DFT results

## α-cristobalite SiO2(101) with 4.9 single silanols per nm², etch step (*O)2ZrF2 + HF(g) + H2O(g) → (*O)ZrF3···*OH + H2O(g) (HF adding across the Zr-O back bond, with H2O as the proton's relay; once the site has reacted with 1 HF; Zr in place of the reacting Si atom; the site also has a dative bond to *OH), 1.63 nm² cell
HSE06-D3(BJ)//r2SCAN+rVV10 results
calculated electronic band gap of the thin slab prior to the step, with surface states included: 7.48 eV
highest occupied orbital energy of the initial slab on the absolute vacuum scale: -9.23 eV
LUMO level of the slab before the etch step (E_vac = 0): -1.74 eV
calculated gap between the highest occupied and lowest unoccupied levels of the thin slab at the TS, including surface states: 7.60 eV
calculated band gap Eg of the thin slab after reaction (surface states included, any gas-phase product removed): 7.62 eV
highest occupied eigenvalue of the reacted slab, referenced to the vacuum level, with no gas-phase products present: -9.40 eV

## Si(111):H, reaction SiHCl(g) + H* → SiH2Cl* (insertion in a surface bond) at a surface Si atom, simulation box cross-sectional area: 1.15 nm2
HSE06-D3(BJ)//r2SCAN+rVV10 results
remark: its k-points omit Γ, so the gap may be too wide
calculated thin-slab band gap with surface states for the starting surface: 1.68 eV
top of the slab's occupied states referenced to vacuum before the step: -5.24 eV
vacuum-aligned lowest empty level of the slab before the surface reaction: -3.56 eV
calculated gap between the highest occupied and lowest unoccupied levels of the thin slab at the transition state (surface states included): 1.67 eV
calculated band gap of the thin slab with adsorbed products (surface states included): 1.68 eV